Simulation summary

gas-phase elimination of Hacac (enol acetylacetone) from Ir(acac)(CO)2 + PH3, forming Ir(PH2)(CO)2, Hacac: acetylacetone (enol), acac: acetylacetonate; transition-state theory with Eckart tunneling on PW6B95-D3(BJ)//ωB97X-D3(BJ) (remark: the same calculation in ωB97M-V missed its lab check on rates; in ωB97M-V at 300 °C it's limited by the products' separation, so only an upper bound); log10 of the high-pressure-limit rate constant (cm³ molecule⁻¹ s⁻¹) at 100 °C -26.1; log10 of the high-pressure-limit rate constant (cm³ molecule⁻¹ s⁻¹) at 200 °C -22.0; log10 of the high-pressure-limit rate constant (cm³ molecule⁻¹ s⁻¹) at 300 °C -19.4; log10 of the high-pressure-limit rate constant (cm³ molecule⁻¹ s⁻¹) at 400 °C -18.0
gas-phase abstraction reaction of Si(CH3)4 with CF3 to give Si(CH2)(CH3)3 and CHF3; transition-state theory with Eckart tunneling on ωB97M-V//ωB97X-D3(BJ); log10 of the high-pressure-limit rate constant (cm³ molecule⁻¹ s⁻¹) at 100 °C -17.0; log10 of the high-pressure-limit rate constant (cm³ molecule⁻¹ s⁻¹) at 200 °C -16.3; log10 of the high-pressure-limit rate constant (cm³ molecule⁻¹ s⁻¹) at 300 °C -15.8; log10 of the high-pressure-limit rate constant (cm³ molecule⁻¹ s⁻¹) at 400 °C -15.4
gas-phase conversion of WBr2F3 to WBrF4 via protonolysis by HF with release of HBr; transition-state theory with Eckart tunneling on r²SCAN-D4//ωB97X-D3(BJ) (remark: the same calculation in ωB97M-V missed its lab check on rates; overstated, as the saddle lies below the reactants; strong spin-orbit coupling is left out); log10 of the high-pressure-limit rate constant (cm³ molecule⁻¹ s⁻¹) at 100 °C -10.0; log10 of the high-pressure-limit rate constant (cm³ molecule⁻¹ s⁻¹) at 200 °C -10.7; log10 of the high-pressure-limit rate constant (cm³ molecule⁻¹ s⁻¹) at 300 °C -11.1; log10 of the high-pressure-limit rate constant (cm³ molecule⁻¹ s⁻¹) at 400 °C -11.5
gas-phase oxidative addition Ir(C2H4)(acac) + CH3OH → IrH(C2H4)(CH3O)(acac), acac = pentane-2,4-dionate, acac: acetylacetonate; transition-state theory with Eckart tunneling on PBE0-D3(BJ)//ωB97X-D3(BJ) (remark: the same calculation in ωB97M-V missed its lab check on rates; overstated, as the saddle lies below the reactants; may be far slower at low pressure); log10 of the high-pressure-limit rate constant (cm³ molecule⁻¹ s⁻¹) at 100 °C -9.4; log10 of the high-pressure-limit rate constant (cm³ molecule⁻¹ s⁻¹) at 200 °C -9.6; log10 of the high-pressure-limit rate constant (cm³ molecule⁻¹ s⁻¹) at 300 °C -10.3; log10 of the high-pressure-limit rate constant (cm³ molecule⁻¹ s⁻¹) at 400 °C -10.9
the gas-phase ligand exchange Ti(CH3)Cl3 + AlCl3 → TiCl4 + Al(CH3)Cl2; transition-state theory with Eckart tunneling on ωB97M-V//ωB97X-D3(BJ) (remark: not checked against measurements; overstated, as the saddle lies below the reactants); log10 of the high-pressure-limit rate constant (cm³ molecule⁻¹ s⁻¹) at 100 °C -15.3; log10 of the high-pressure-limit rate constant (cm³ molecule⁻¹ s⁻¹) at 200 °C -15.3; log10 of the high-pressure-limit rate constant (cm³ molecule⁻¹ s⁻¹) at 300 °C -15.2; log10 of the high-pressure-limit rate constant (cm³ molecule⁻¹ s⁻¹) at 400 °C -15.1
metathesis reaction NbI5 + Al(C2H5)3 → Nb(C2H5)I4 + Al(C2H5)2I in the gas phase; transition-state theory with Eckart tunneling on PW6B95-D3(BJ)//ωB97X-D3(BJ) (remark: not checked against measurements; one step's saddle wasn't found in DFT; overstated, as the saddle lies below the reactants); log10 of the high-pressure-limit rate constant (cm³ molecule⁻¹ s⁻¹) at 100 °C -11.5; log10 of the high-pressure-limit rate constant (cm³ molecule⁻¹ s⁻¹) at 200 °C -12.6; log10 of the high-pressure-limit rate constant (cm³ molecule⁻¹ s⁻¹) at 300 °C -13.2; log10 of the high-pressure-limit rate constant (cm³ molecule⁻¹ s⁻¹) at 400 °C -13.7
protolytic cleavage of a ligand from Al(CH3)2Cl by (CH3)2NNH2 yielding Al(CH3N(CH3)NH)(CH3)Cl and CH4 in the gas phase; transition-state theory with Eckart tunneling on r²SCAN-D4//ωB97X-D3(BJ) (remark: the same calculation in ωB97M-V missed its lab check on rates); log10 of the high-pressure-limit rate constant (cm³ molecule⁻¹ s⁻¹) at 100 °C -14.7; log10 of the high-pressure-limit rate constant (cm³ molecule⁻¹ s⁻¹) at 200 °C -14.9; log10 of the high-pressure-limit rate constant (cm³ molecule⁻¹ s⁻¹) at 300 °C -14.9; log10 of the high-pressure-limit rate constant (cm³ molecule⁻¹ s⁻¹) at 400 °C -15.0
metathesis reaction GeCl3CH3 + Al(CH3)3 → GeCl2(CH3)2 + Al(CH3)2Cl in the gas phase; transition-state theory with Eckart tunneling on ωB97M-V//ωB97X-D3(BJ) (remark: not checked against measurements); log10 of the high-pressure-limit rate constant (cm³ molecule⁻¹ s⁻¹) at 100 °C -23.6; log10 of the high-pressure-limit rate constant (cm³ molecule⁻¹ s⁻¹) at 200 °C -21.9; log10 of the high-pressure-limit rate constant (cm³ molecule⁻¹ s⁻¹) at 300 °C -20.7; log10 of the high-pressure-limit rate constant (cm³ molecule⁻¹ s⁻¹) at 400 °C -19.9
gas-phase conversion of ZrF3I to ZrF2I2 via protonolysis by HI with release of HF; transition-state theory with Eckart tunneling on CCSD(T)//ωB97X-D3(BJ) (remark: the same calculation in ωB97M-V missed its lab check on rates; its basis overbinds saddles with such heavy atoms, so the barrier is probably too low); log10 of the high-pressure-limit rate constant (cm³ molecule⁻¹ s⁻¹) at 100 °C -18.0; log10 of the high-pressure-limit rate constant (cm³ molecule⁻¹ s⁻¹) at 200 °C -17.0; log10 of the high-pressure-limit rate constant (cm³ molecule⁻¹ s⁻¹) at 300 °C -16.3; log10 of the high-pressure-limit rate constant (cm³ molecule⁻¹ s⁻¹) at 400 °C -15.8
gas-phase conversion of MoHCl3 to MoH2Cl2 via protonolysis by H2 with release of HCl; transition-state theory with Eckart tunneling on PBE0-D3(BJ)//ωB97X-D3(BJ) (remark: the same calculation in ωB97M-V missed its lab check on rates); log10 of the high-pressure-limit rate constant (cm³ molecule⁻¹ s⁻¹) at 100 °C -28.3; log10 of the high-pressure-limit rate constant (cm³ molecule⁻¹ s⁻¹) at 200 °C -24.7; log10 of the high-pressure-limit rate constant (cm³ molecule⁻¹ s⁻¹) at 300 °C -22.3; log10 of the high-pressure-limit rate constant (cm³ molecule⁻¹ s⁻¹) at 400 °C -20.7
gas-phase conversion of WCl2F4 to WCl3F3 via protonolysis by HCl with release of HF; transition-state theory with Eckart tunneling on CCSD(T)//ωB97X-D3(BJ) (remark: the same calculation in ωB97M-V missed its lab check on rates; its basis overbinds saddles with such heavy atoms, so the barrier is probably too low); log10 of the high-pressure-limit rate constant (cm³ molecule⁻¹ s⁻¹) at 100 °C -28.0; log10 of the high-pressure-limit rate constant (cm³ molecule⁻¹ s⁻¹) at 200 °C -24.9; log10 of the high-pressure-limit rate constant (cm³ molecule⁻¹ s⁻¹) at 300 °C -22.8; log10 of the high-pressure-limit rate constant (cm³ molecule⁻¹ s⁻¹) at 400 °C -21.3
gas-phase protolysis NbH3Cp2 + HI → NbH2Cp2I + H2; transition-state theory with Eckart tunneling on ωB97M-V//ωB97X-D3(BJ) (remark: this method missed its lab check on rates); log10 of the high-pressure-limit rate constant (cm³ molecule⁻¹ s⁻¹) at 100 °C -18.7; log10 of the high-pressure-limit rate constant (cm³ molecule⁻¹ s⁻¹) at 200 °C -17.3; log10 of the high-pressure-limit rate constant (cm³ molecule⁻¹ s⁻¹) at 300 °C -16.4; log10 of the high-pressure-limit rate constant (cm³ molecule⁻¹ s⁻¹) at 400 °C -15.8
the gas-phase ligand exchange MoO2Br2 + Ga(CH3)3 → MoO2(CH3)Br + Ga(CH3)2Br; transition-state theory with Eckart tunneling on PBE0-D3(BJ)//ωB97X-D3(BJ) (remark: not checked against measurements; overstated, as the saddle lies below the reactants); log10 of the high-pressure-limit rate constant (cm³ molecule⁻¹ s⁻¹) at 100 °C -15.9; log10 of the high-pressure-limit rate constant (cm³ molecule⁻¹ s⁻¹) at 200 °C -15.8; log10 of the high-pressure-limit rate constant (cm³ molecule⁻¹ s⁻¹) at 300 °C -15.7; log10 of the high-pressure-limit rate constant (cm³ molecule⁻¹ s⁻¹) at 400 °C -15.6
gas-phase ligand exchange Pt(CH3)3Cp + SiH3N(CH3)2 → Pt(N(CH3)2)(CH3)2Cp + SiH3CH3; transition-state theory with Eckart tunneling on r²SCAN-D4//ωB97X-D3(BJ) (remark: not checked against measurements); log10 of the high-pressure-limit rate constant (cm³ molecule⁻¹ s⁻¹) at 100 °C -41.2; log10 of the high-pressure-limit rate constant (cm³ molecule⁻¹ s⁻¹) at 200 °C -36.1; log10 of the high-pressure-limit rate constant (cm³ molecule⁻¹ s⁻¹) at 300 °C -32.7; log10 of the high-pressure-limit rate constant (cm³ molecule⁻¹ s⁻¹) at 400 °C -30.3
gas-phase oxygen transfer Cu(hfac) + N2O → CuO(hfac) + N2, hfac: hexafluoroacetylacetonate; transition-state theory with Eckart tunneling on PBE0-D3(BJ)//ωB97X-D3(BJ) (remark: the same calculation in ωB97M-V missed its lab check on rates; spin-contaminated; part of the path wasn't followed, so the barrier may be higher; needs a change of spin, so may be far slower; a far lower saddle may exist); log10 of the high-pressure rate constant k∞ (cm³ molecule⁻¹ s⁻¹) on the singlet potential energy surface at T = 100 °C -25.1; log10 of the high-pressure rate constant k∞ (cm³ molecule⁻¹ s⁻¹) on the singlet potential energy surface at T = 200 °C -22.5; log10 of the high-pressure rate constant k∞ (cm³ molecule⁻¹ s⁻¹) on the singlet potential energy surface at T = 300 °C -20.8; log10 of the high-pressure rate constant k∞ (cm³ molecule⁻¹ s⁻¹) on the singlet potential energy surface at T = 400 °C -19.5
gas-phase abstraction Ti(CH3CH(CH3)O)4 + H → Ti(CH3CH(CH2)O)(CH3CH(CH3)O)3 + H2; transition-state theory with Eckart tunneling on PW6B95-D3(BJ)//ωB97X-D3(BJ) (remark: not checked against measurements); log10 of the high-pressure-limit rate constant (cm³ molecule⁻¹ s⁻¹) at 100 °C -15.1; log10 of the high-pressure-limit rate constant (cm³ molecule⁻¹ s⁻¹) at 200 °C -14.2; log10 of the high-pressure-limit rate constant (cm³ molecule⁻¹ s⁻¹) at 300 °C -13.6; log10 of the high-pressure-limit rate constant (cm³ molecule⁻¹ s⁻¹) at 400 °C -13.1
protolytic cleavage of a ligand from ZrCl4 by CH3C(O)OH yielding Zr(CH3C(O)O)Cl3 and HCl in the gas phase; transition-state theory with Eckart tunneling on PBE0-D3(BJ)//ωB97X-D3(BJ) (remark: the same calculation in ωB97M-V missed its lab check on rates); log10 of the high-pressure-limit rate constant (cm³ molecule⁻¹ s⁻¹) at 100 °C -14.9; log10 of the high-pressure-limit rate constant (cm³ molecule⁻¹ s⁻¹) at 200 °C -14.8; log10 of the high-pressure-limit rate constant (cm³ molecule⁻¹ s⁻¹) at 300 °C -14.7; log10 of the high-pressure-limit rate constant (cm³ molecule⁻¹ s⁻¹) at 400 °C -14.6
gas-phase abstraction Sc(Me-amd)Cp2 + OH → Sc(CH3NC(CH2)NCH3)Cp2 + H2O, Me-amd: N,N'-dimethylacetamidinate; transition-state theory with Eckart tunneling on ωB97M-V//ωB97X-D3(BJ) (remark: not checked against measurements); log10 of the high-pressure-limit rate constant (cm³ molecule⁻¹ s⁻¹) at 100 °C -14.1; log10 of the high-pressure-limit rate constant (cm³ molecule⁻¹ s⁻¹) at 200 °C -14.1; log10 of the high-pressure-limit rate constant (cm³ molecule⁻¹ s⁻¹) at 300 °C -13.9; log10 of the high-pressure-limit rate constant (cm³ molecule⁻¹ s⁻¹) at 400 °C -13.8
gas-phase conversion of NbClF4 to NbCl2F3 via protonolysis by HCl with release of HF; transition-state theory with Eckart tunneling on PBE0-D3(BJ)//ωB97X-D3(BJ) (remark: the same calculation in ωB97M-V missed its lab check on rates); log10 of the high-pressure-limit rate constant (cm³ molecule⁻¹ s⁻¹) at 100 °C -17.0; log10 of the high-pressure-limit rate constant (cm³ molecule⁻¹ s⁻¹) at 200 °C -16.3; log10 of the high-pressure-limit rate constant (cm³ molecule⁻¹ s⁻¹) at 300 °C -15.7; log10 of the high-pressure-limit rate constant (cm³ molecule⁻¹ s⁻¹) at 400 °C -15.3
addition channel of the gas-phase WOF4 + HF reaction leading to W(OH)F5; transition-state theory with Eckart tunneling on r²SCAN-D4//ωB97X-D3(BJ) (ωB97X-V for some structures) (remark: not checked against measurements; may be far slower at low pressure); log10 of the high-pressure-limit rate constant (cm³ molecule⁻¹ s⁻¹) at 100 °C -18.6; log10 of the high-pressure-limit rate constant (cm³ molecule⁻¹ s⁻¹) at 200 °C -17.5; log10 of the high-pressure-limit rate constant (cm³ molecule⁻¹ s⁻¹) at 300 °C -16.7; log10 of the high-pressure-limit rate constant (cm³ molecule⁻¹ s⁻¹) at 400 °C -16.1
gas-phase conversion of TaF5 to TaBrF4 via protonolysis by HBr with release of HF; transition-state theory with Eckart tunneling on r²SCAN-D4//ωB97X-D3(BJ) (remark: the same calculation in ωB97M-V missed its lab check on rates); log10 of the high-pressure-limit rate constant (cm³ molecule⁻¹ s⁻¹) at 100 °C -15.2; log10 of the high-pressure-limit rate constant (cm³ molecule⁻¹ s⁻¹) at 200 °C -14.7; log10 of the high-pressure-limit rate constant (cm³ molecule⁻¹ s⁻¹) at 300 °C -14.3; log10 of the high-pressure-limit rate constant (cm³ molecule⁻¹ s⁻¹) at 400 °C -14.1
gas-phase ligand exchange Pt(CH3)3Cp + Al(CH3)3 → Pt(CH3)4 + Al(CH3)2Cp; transition-state theory with Eckart tunneling on PW6B95-D3(BJ)//ωB97X-D3(BJ) (remark: not checked against measurements); log10 of the high-pressure-limit rate constant (cm³ molecule⁻¹ s⁻¹) at 100 °C -25.8; log10 of the high-pressure-limit rate constant (cm³ molecule⁻¹ s⁻¹) at 200 °C -22.2; log10 of the high-pressure-limit rate constant (cm³ molecule⁻¹ s⁻¹) at 300 °C -20.4; log10 of the high-pressure-limit rate constant (cm³ molecule⁻¹ s⁻¹) at 400 °C -19.5
gas-phase abstraction Cu(Me-amd) + NH2 → Cu(CH3NC(CH2)NCH3) + NH3, Me-amd: N,N'-dimethylacetamidinate; transition-state theory with Eckart tunneling on r²SCAN-D4//ωB97X-D3(BJ) (remark: not checked against measurements; overstated, as the saddle lies below the reactants; the pair may be trapped as a complex); log10 of the high-pressure-limit rate constant (cm³ molecule⁻¹ s⁻¹) at 100 °C -9.2; log10 of the high-pressure-limit rate constant (cm³ molecule⁻¹ s⁻¹) at 200 °C -9.4; log10 of the high-pressure-limit rate constant (cm³ molecule⁻¹ s⁻¹) at 300 °C -10.0; log10 of the high-pressure-limit rate constant (cm³ molecule⁻¹ s⁻¹) at 400 °C -10.6
the gas-phase ligand exchange Ti(CH3)Cl3 + SiH2I2 → Ti(CH3)Cl2I + SiH2ClI; transition-state theory with Eckart tunneling on PW6B95-D3(BJ)//ωB97X-D3(BJ) (remark: not checked against measurements); log10 of the high-pressure-limit rate constant (cm³ molecule⁻¹ s⁻¹) at 100 °C -27.3; log10 of the high-pressure-limit rate constant (cm³ molecule⁻¹ s⁻¹) at 200 °C -24.8; log10 of the high-pressure-limit rate constant (cm³ molecule⁻¹ s⁻¹) at 300 °C -23.1; log10 of the high-pressure-limit rate constant (cm³ molecule⁻¹ s⁻¹) at 400 °C -21.9